DFT results

- GaEt3 adsorbed on bare Ir(111), coverage 0.98 per nm², reacted: split into GaC2H5 (on Ir) and 2 × C2H5 (on Ir), 2 Ga-C bonds opened: r2SCAN+rVV10 shortest bond length between an Ga atom of the adsorbate and an Ir atom of the surface 2.48 angstrom, shortest bond length between an C atom of the adsorbate and an Ir atom of the surface 2.12 angstrom